Formula & Space group & Functional & Remark & Result \\
\hline
C12H14Cl2N2Pd & P-1 & r2SCAN+rVV10 & - & average electron effective mass 28.00 m₀ \\
Na2BiAuCl6 & P1 & r2SCAN+rVV10 & - & minimum gold–chlorine bond distance d_min 2.29 Å; minimum bismuth–chlorine bond distance d_min 2.60 Å; minimum sodium–chlorine bond distance d_min 2.70 Å \\
Ba3Rh2RuO9 & R3m & DFT-r2SCAN & - & electric field gradient V_zz at Ru 3.11 ×10²¹ V/m²; electric field gradient asymmetry η at the ruthenium nucleus 0.00; magnitude of C_Q(Ru) 34.6 MHz; highest NQR transition frequency for Ru 10.4 MHz \\
Mg5Pd4Al & P4/mmm & DFT-r2SCAN & - & width of the photon-energy range with hyperbolic dispersion 0.00 eV; mean interband ε″ (800–2500 nm) 38 \\
Na2DyTmS4 & P2/m & r2SCAN shifted to the HSE06 gap & 4f levels left out & lowest photon energy with direct absorption coefficient α_dir ≥ 1 μm⁻¹ 4.05 eV; calculated absorption edge offset above E_g 0.83 eV; lowest photon energy with direct absorption coefficient α_dir ≥ 10 μm⁻¹ 4.13 eV; linear absorption coefficient (direct transitions, 589 nm) 0.00 per μm; photovoltaic efficiency limit of a 0.5 μm film from direct optical transitions 0.1 % \\
BaLaAuTe3 & Pnma & r2SCAN+rVV10 & - & normalized first moment of the occupied Au 5d projected density of states about the VBM -3.95 eV; Te 5s PDOS per atom integrated over occupied states 1.8; normalized first moment of the occupied Te 5s projected density of states about the VBM -10.73 eV; Te 5p PDOS per atom integrated over occupied states 4.8; normalized first moment of the occupied Te 5p projected density of states about the VBM -2.23 eV \\
Y5Pt2Sb & I4/mcm & DFT-r2SCAN & - & volume per atom 25.7 Å3/atom \\
Ba3P2O & Pbam & r2SCAN+rVV10 & - & stiffness coefficient c44 31.3 GPa; stiffness coefficient c55 33.8 GPa; stiffness coefficient c66 18.6 GPa \\
MgMnV(PO4)2F2 & P-1 & r2SCAN+U shifted to the HSE06 gap & - & refractive index at 589 nm at 31° to the c axis 0.79; refractive index at 589 nm in a direction 6° from the a axis 1.44; RI at 589 nm (vibration direction 49° from b) 1.78 \\
Sc2Pt3Ge2 & Pbam & DFT-r2SCAN & - & density of electronic states at ε_F 0.23 per eV per atom \\
NaCmF4 & P3 & DFT-r2SCAN & - & valence-band separation E_v1 − E_v2 within the VBM spin channel 0.00 eV; ΔE to VB top of opposite spin 0.05 eV \\
MoFeIr2 & I4/mmm & DFT-r2SCAN & - & Mo spin moment magnitude (with SOC) 0.33 μB; Fe spin moment magnitude (with SOC) 2.94 μB; net spin moment with SOC 2.62 μB per formula unit \\
TlCuMnCl6 & C2 & r2SCAN+U+rVV10 & - & spin splitting between the valence band edges 0.21 eV; energy separation between the spin-up and spin-down conduction band minima 0.46 eV \\
La4CoZn3 & P4/mmm & DFT-r2SCAN & metallic, and in good metals electrons carry most of the heat & bulk/shear modulus ratio 1.88; longitudinal acoustic velocity 3.60 km s⁻¹; v_t 2.01 km s⁻¹; average sound velocity 2.24 km s⁻¹; Debye temperature 226 K; minimum lattice contribution to the thermal conductivity 0.49 W/mK \\
Ba2CuPuO6 & I4/m & DFT-r2SCAN & - & effective mass of holes in the a–b plane 11 m₀ \\
CsGdCdS3 & Cmcm & r2SCAN+rVV10 & - & magnitude of C_Q(Gd) 241 MHz; highest NQR transition frequency for Gd 133 MHz; electric field gradient V_zz at Cd -8.95 ×10²¹ V/m²; electric field gradient asymmetry η at the cadmium nucleus 0.12 \\
Ca8Rh3Pt2 & Cmmm & DFT-r2SCAN & - & imaginary part of the dielectric constant due to interband transitions at 0.5 eV 41; imaginary part of the dielectric constant due to interband transitions at 0.75 eV 34; imaginary part of the dielectric constant due to interband transitions at 1 eV 27; imaginary part of the dielectric constant due to interband transitions at 1.25 eV 23; imaginary part of the dielectric constant due to interband transitions at 1.5 eV 23; imaginary part of the dielectric constant due to interband transitions at 2 eV 13 \\
SrPuBr6 & R-3 & r2SCAN+rVV10 shifted to the HSE06 gap & - & n_⊥c (λ = 589 nm) 2.12; index of refraction along c at a wavelength of 589 nm 2.34 \\
Sc2Bi & P4/nmm & DFT-r2SCAN & - & net spin moment 0.16 μB per atom \\
FrAsTeO6 & P312 & DFT-r2SCAN & - & mean atoms-in-molecules (AIM) charge on Fr 0.94 e; mean atoms-in-molecules (AIM) charge on As 2.83 e; mean atoms-in-molecules (AIM) charge on Te 3.39 e; mean atoms-in-molecules (AIM) charge on O -1.19 e \\
Sc2MnGe2 & C2/m & DFT-r2SCAN & - & average atomic basin volume of scandium from Bader analysis 12.3 Å^3; average atomic basin volume of manganese from Bader analysis 15.9 Å^3; average atomic basin volume of germanium from Bader analysis 25.2 Å^3 \\
Ta4Nb4Pd & I4/mmm & DFT-r2SCAN & - & small-sphere absorption in water over the 400–700 nm range 13 μm²/μm³; small-sphere absorption in water over the 700–1350 nm range 3.4 μm²/μm³ \\
C11H9Cl2N3O & P-1 & r2SCAN+rVV10 & - & E_f -0.10 eV atom⁻¹ \\
Ni2Rh9Pt & P4/mmm & DFT-r2SCAN & - & shortest Rh–Rh bond length 2.64 Å; minimum nickel–rhodium bond distance d_min 2.65 Å; minimum rhodium–platinum bond distance d_min 2.67 Å \\